Task: estimate the r²SCAN+rVV10 result for Pt3Rh2Se10 [P-3m1, #164].
Answer: mean Bader charge on platinum atoms 0.15 e, mean Bader charge on rhodium atoms 0.31 e and mean Bader charge on selenium atoms -0.11 e

Task: estimate the hybrid DFT (HSE06) result for BiBr8RbZn2 [R-3, #148].
Answer: computed smallest direct gap 3.74 eV, computed E_g^SOC 2.66 eV and computed lowest direct bandgap including spin-orbit interaction 2.67 eV

Q: What does DFT (r2SCAN) give for AuCuPt4 [P4/mmm, #123]?
A: The shortest Pt–Cu bond length is 2.64 Å, the NN Au–Au separation is 2.77 Å and the NN Pt–Pt separation is 2.77 Å.

Task: estimate the r²SCAN+rVV10 result for S4TiZr [P-3m1, #164].
Answer: average electron effective mass 1.00 m0

Task: estimate the r²SCAN shifted to the HSE06 gap result for NbO4Rh [P2/c, #13].
Answer: computed absorption onset energy minus bandgap 0.52 eV, threshold energy for direct absorption of 10 per micrometer 2.72 eV, direct-transition absorption coefficient α(589 nm) 0.00 per μm and ideal solar conversion efficiency of a 0.5 micron thick PV cell without phonon-assisted absorption 10.2 %

Q: What does DFT (r2SCAN) give for Rh2CuZn [C2/m]?
A: The spectral reflectance R(λ) at 450 nm is 59 %, the spectral reflectance R(λ) at 550 nm is 66 %, the spectral reflectance R(λ) at 633 nm is 68 % and the spectral reflectance R(λ) at 650 nm is 69 %.

Task: estimate the DFT (r2SCAN) result for Cr3V2 [I4/mmm, #139].
Answer: zz component of the V electric-field-gradient tensor in its principal axis system 0.05 ×10²¹ V/m², quadrupole asymmetry parameter for vanadium 0.00, V quadrupolar coupling constant C_Q (absolute value) 0.059 MHz and highest ν_NQR(V) 0.013 MHz

Task: estimate the DFT (r2SCAN) result for GaO12Tc3 [R3c, #161].
Answer: enthalpy of formation -1.5 eV/atom

Task: estimate the r²SCAN with spin–orbit coupling result for CuGa2Ir4Mn [P4/mmm, #123].
Answer: MAE/V 0.23 MJ/m³ and E_MCA 0.15 meV per magnetic atom

Q: What does DFT (r2SCAN) give for Ca2Cu2GePd5 [P4/mbm, #127]?
A: The Ca-3d N(E_F) per eV per Ca atom is 0.17, the Pd-4d N(E_F) per eV per Pd atom is 0.24, the Cu-3d N(E_F) per eV per Cu atom is 0.075, the Ge-4s N(E_F) per eV per Ge atom is 0.076 and the Ge-4p N(E_F) per eV per Ge atom is 0.79.

Q: What does DFT (r2SCAN) give for CuS3ScSn [Cmcm, #63]?
A: The electron effective mass m_e* along the a direction is 0.49 m0, the electron effective mass along [010] is 0.66 m0 and the electron m* (∥ c) is 1.0 m0.

Task: estimate the DFT (r2SCAN) result for Cu3Zn5 [Cmmm, #65].
Answer: hyperbolic window width 0.00 eV and interband ε_2 averaged over 800–2500 nm 3.1